pristine TiN(100), reaction RuCpEt(CO)2 → Ru(C5H5)Et(CO)* + CO* (RuCpEt(CO)2 = dicarbonyl(cyclopentadienyl)(ethyl)ruthenium) at a full inhibitor layer of acetylacetone (enol) (bound by Hacac → C5H7O2* + ½ H2; 3.4 per nm²), 1.78 nm² cell by r2SCAN+rVV10 (remark: not checked against measurements; from a constrained structure, not a true saddle; its electronic state is in doubt) -> reaction barrier from the adsorbed state 4.04 eV
Cu(111) (clean surface), dicarbonyl(cyclopentadienyl)cobalt adsorbed on a full inhibitor layer of acetic acid (bound by AcOH → C2H3O2* + ½ H2; 6.7 per nm²), less one molecule per cell,, 1.48 nm² cell by r2SCAN+rVV10 -> nearest-neighbour distance from the molecule's H to inhibitor O 2.40 angstrom, h(Co) of the precursor above the uppermost heavy atom of the unperturbed layer 2.1 angstrom, net QTAIM (Bader) charge of the adsorbed species 0.00 e
W(110) (clean surface), reaction C11H26NSi* → C8H17* + C3H9NSi* at a full inhibitor layer of (dimethylamino)dimethyl(octyl)silane (bound by SiMe2(nOct)(NMe2) → SiC11H26N* + CH3*; 1.3 per nm²), 1.48 nm² cell by transition-state theory on optB88-vdW//r2SCAN+rVV10 (remark: r2SCAN+rVV10 missed its lab check on layers' densities and losses; an unconfirmed saddle; the products may lie far above their lowest places; the saddle may be that of another motion; with estimated vibrations) -> log10 of the rate constant of the reverse reaction in s⁻¹ at 250 °C 7.2
amorphous SiO2 with 4.1 OH/nm², reaction O-H* + ZrCp(NMe2)3 → O-Zr(C5H5)(NMe2)2* + HNMe2 (ZrCp(NMe2)3 = (cyclopentadienyl)tris(dimethylamido)zirconium) at a full inhibitor layer of (dimethylamino)trimethylsilane (bound by SiMe3(NMe2) + H* → SiC3H9* + C2H7N; 2.8 per nm²), less one molecule per cell,, 1.45 nm² cell, gas at 10 Pa by transition-state theory on rev-vdW-DF2//r2SCAN+rVV10 (remark: not checked against measurements; an unconfirmed saddle; one patch of a glass that a learned potential made; the separated products may be too high; the slab has a lower form; with estimated vibrations) -> log10 of the site-normalised net rate (s⁻¹) at 150 °C, parallel reactions not considered 1.9, log10 of the site-normalised net rate (s⁻¹) at 250 °C, parallel reactions not considered 0.9, log10 of the site-normalised net rate (s⁻¹) at 350 °C, parallel reactions not considered 0.2
amorphous HfO2 with 6.7 OH/nm², reaction C2H5S2* → C2H4S + S* + H* at a full inhibitor layer of 1,2-ethanedithiol (bound by ethanedithiol + OH* → C2H5S2* + H2O; 3.3 per nm²), 1.19 nm² cell by transition-state theory on optB88-vdW//r2SCAN+rVV10 (remark: r2SCAN+rVV10 missed its lab check on layers' densities and losses; one patch of a glass that a learned potential made; the loss may only thin the layer; with estimated vibrations) -> log10 of the site-normalised net rate (s⁻¹) at 150 °C, parallel reactions not considered -12.1, log10 of the site-normalised net rate (s⁻¹) at 250 °C, parallel reactions not considered -7.2, log10 of the site-normalised net rate (s⁻¹) at 350 °C, parallel reactions not considered -3.8, log10 of the site-normalised net rate (s⁻¹) at 450 °C, parallel reactions not considered -1.4
H-passivated Ge(100)-2×1 with each dimer atom bonded to one H, reaction PCl3 → PCl2* + Cl*, 1.28 nm² cell by optB88-vdW//r2SCAN+rVV10 (remark: r2SCAN+rVV10 missed its lab check on barriers; a structure isn't fully relaxed; an approximate top, which may be no true saddle; other bonds change too; the saddle may be that of another motion) -> reaction barrier from the adsorbed state 1.25 eV, saddle-point energy relative to the isolated reactants 0.84 eV
wurtzite-phase ZnO(0001) hydroxylated to a coverage of 5.6 bridge-bonded OH per nm², reaction O-[C3H9Si]* + Hf(NMe2)4 → O-Hf(NMe2)3* + [C3H9Si]NMe2 (Hf(NMe2)4 = tetrakis(dimethylamido)hafnium) at a full inhibitor layer of (dimethylamino)trimethylsilane (bound by SiMe3(NMe2) + H* → SiC3H9* + C2H7N; 2.8 per nm²), 1.44 nm² cell, gas at 10 Pa by transition-state theory on r2SCAN+rVV10 (remark: not checked against measurements; a higher saddle may lie on the way; from a constrained structure, not a true saddle; the polar slab has an unscreened field; with estimated vibrations) -> log₁₀ of the Arrhenius prefactor for the surface reaction starting from the adsorbed state, in s⁻¹, at 250 °C 7.7, common logarithm of the forward reaction rate coefficient (per second, from the adsorbed state) at 250 °C -20.1
bare Ru(0001), reaction Si(OH)(OtBu)3 → Si(OH)(OtBu)2* + OtBu* (Si(OH)(OtBu)3 = tris(tert-butoxy)(hydroxy)silane) at a full inhibitor layer of aniline (bound by aniline → C6H6N* + ½ H2; 1.9 per nm²), 1.57 nm² cell, gas at 10 Pa by transition-state theory on optB88-vdW//r2SCAN+rVV10 (remark: not checked against measurements; from a constrained structure, not a true saddle; the inhibitors move aside, over an unknown barrier; with estimated vibrations) -> common logarithm of the forward reaction rate coefficient (per second, from the adsorbed state) at 250 °C -23.4